crystal; space group; system; method; remark; result; experiment
TlNi15AlSi7O32; Cm; -; B3LYP; the magnetic order is undecided; magnetic moment per atom 0.04 Bohr magnetons per atom; -
SrRuH8; I-4m2; -; r2SCAN; -; cell volume per atom 9.2 Å³ per atom; -
MnFe3SiTe2Cl2; P3m1; -; r2SCAN; -; cell volume per atom 22.0 Å³ per atom; -
Li2BaS2; I4/mmm; -; r2SCAN; -; magnetic moment per atom 0.00 Bohr magnetons per atom; -
K2ZrO3; Pnma; -; DD-r2SCANH with spin-orbit coupling; -; calculated bandgap energy 7.07 eV; -
HfZnP2; P3m1; -; r2SCAN; -; cell volume per atom 19.4 Å³ per atom; -
MnBeZn4In12Sn6Sb24; P1; -; r2SCAN+rVV10; -; formation enthalpy -0.12 eV/atom; -
SrIn2P2; P63/mmc; -; evGW0; -; calculated bandgap energy 1.17 eV; -
BaPbZr2S6; P21/m; -; r2SCAN+rVV10; -; formation enthalpy -1.74 eV/atom; -
ringwoodite (Mg2SiO4); -; -; r2SCAN; -; formation enthalpy -3.04 eV/atom; formation enthalpy = -2133.2 kJ/mol (γ (spinel), 298 K, assessed from calorimetry and phase equilibria)
Co2Ni; Pnma; -; r2SCAN; -; average formation energy E_f for a vacancy set 1.72 eV; -
ZnAl2S4; Fd-3m; -; r2SCAN+U, scaled to measurement; -; r2SCAN+U-derived photon energy of Mn(II) emission 2.16 eV; -
YZr3N4; Pm-3m; (100) surface; LDA; -; γ_surf 1.55 J/m²; -
KBa5PtBi2; Immm; (001) surface; r2SCAN+rVV10; -; γ_surf 0.41 J/m²; -
L12 Pt3Cu; Pm-3m; -; r2SCAN; -; magnetic moment per atom 0.00 Bohr magnetons per atom; -
BaSr16Bi7Sc7WO48; P-1; -; HSE06; -; magnetic moment per atom 0.00 Bohr magnetons per atom; -
Mg3Se2S; Cc; -; DD-r2SCANH with spin-orbit coupling; -; DD-r²SCANH direct–fundamental gap difference E_g,dir − E_g 0.00 eV; -
KSc3S4; R-3m; -; r2SCAN+rVV10; -; cell volume per atom 19.9 Å³ per atom; -
LuHfTaO6; Pna21; -; HSE06; -; "calculated minimum direct band gap 6.12 eV; crystal density 9.51 g cm⁻³"; -
CeSiO4; I41/amd; (100) surface; r2SCAN; with the H2O split; "E_ads(H2O) on a metal or metalloid ion -0.80 eV; adsorption energy difference (H2O minus NH3) at a metal or metalloid cation site 0.08 eV"; -
FePd3Cd; Cmmm; -; r2SCAN; -; "crystal density 10.58 g cm⁻³; energy relative to the most stable decomposition products 11 meV per atom; cohesive energy E_c 3.87 eV/atom; electronic density of states at the Fermi level N(E_F) 0.61 per eV per atom"; -
Ni8IrAl8Si2; R-3m; -; PBEsol; -; cell volume per atom 12.2 Å³ per atom; -
Pm2O3; P-3m1; -; HSE06; 4f levels left out; calculated minimum direct band gap 5.80 eV; -
SrPa2O6; Immm; (101) surface; r2SCAN; -; γ_surf 0.73 J/m²; -